When monoclinic Nb<sub>2</sub>CrFe<sub>2</sub>Ru (space group C2/m) is calculated with SCAN+rVV10 (remark: doubtful: it includes the strain energy of another functional's geometry), the energy of mixing from Nb2CrFe3 and Nb2CrRu3 in the R-3m structure is -73.23 meV/atom.